When a Sb atom occupying a Se lattice site (Sb(Se)) (site 1 of 2) in orthorhombic BeCdSe2 [Pna21] (substitution level 1/16) is calculated with DFT-PBEsol, the net spin moment of the cell is 1 μB and the largest spin moment on one atom is 0.182 μB.
When a neutral O-site vacancy (V(O)) (next to 2 H) in kieserite-type H2NiSeO5 (36-atom supercell) is calculated with DFT-r2SCAN, the net spin moment of the cell is 8 μB, the largest spin moment on one atom is 1.701 μB and the median energy of the optical transitions is 9.659 eV.
When a neutral P-site vacancy (V(P)) (next to 1 Al, 2 Ga and 1 In) in monoclinic InGaAlP3 [P21] (24-atom supercell) is calculated with r²SCAN+D4 (remark: doubtful: the moment doesn't fit the electron count, so bands are partly filled on this k-mesh), the net spin moment of the cell is 0.889 μB and the largest spin moment on one atom is 0.103 μB.
We ran DFT-PBEsol on an Ag atom occupying a Si lattice site (Ag(Si)) (site 2 of 3) in monoclinic silica [C2/m] (substitution level 1/12) and found that its net spin moment of the cell is 1 μB and its largest spin moment on one atom is 0.167 μB.
When a neutral Zr-site vacancy (V(Zr)) in monoclinic Mg2ZrO4 [C2/m] (42-atom supercell) is calculated with LAK, the net spin moment of the cell is 4 μB and the largest spin moment on one atom is 0.708 μB.
When a S atom occupying a F lattice site (S(F)) (site 1 of 3) in monoclinic CaTiF5 [C2/c] (substitution level 1/20) is calculated with DFT-HSE06, the net spin moment of the cell is 3 μB and the largest spin moment on one atom is 0.759 μB.
When a neutral Mg vacancy (next to 3 S and 1 Se) in MgCdSSe [Cm] (36-atom cell) is calculated with DFT-r2SCAN, the net spin moment of the cell is 2 μB and the largest spin moment on one atom is 0.502 μB.
When an Ir atom occupying a Hf lattice site (Ir(Hf)) in scheelite hafnium germanate (substitution level 1/10) is calculated with DFT-r2SCAN, the net spin moment of the cell is 1 μB and the largest spin moment on one atom is 0.565 μB.
We ran DFT-r2SCAN on Nb substituting for Cr in CrO2F2 [P21/c] (1 in 8) and found that its net spin moment of the cell is 1 μB and its largest spin moment on one atom is 0.550 μB.
We ran DFT-r2SCAN on a Ni atom occupying an In lattice site (Ni(In)) (site 1 of 3) in rhombohedral In7Te10 [R32] (substitution level 1/14) (remark: doubtful: the moment doesn't fit the electron count, so bands are partly filled on this k-mesh) and found that its net spin moment of the cell is 1.5 μB and its largest spin moment on one atom is 0.883 μB.
We ran AM05 on a N atom occupying an O lattice site (N(O)) (4-fold site) in monoclinic SrAuO2 [C2/m] (substitution level 1/12) and found that its net spin moment of the cell is 1 μB and its largest spin moment on one atom is 0.438 μB.
When a Ru atom occupying a Ti lattice site (Ru(Ti)) in 1T-titanium disulfide (substitution level 1/9) is calculated with DFT-r2SCAN (remark: doubtful: the moment doesn't fit the electron count, so bands are partly filled on this k-mesh), the net spin moment of the cell is 1.75 μB and the largest spin moment on one atom is 0.972 μB.